Calculated properties

When TiPt6Si4 in P-6m2 is calculated with DFT-HSE06, the DOS within ~0.4 eV of EF is 0.278 states/eV per atom.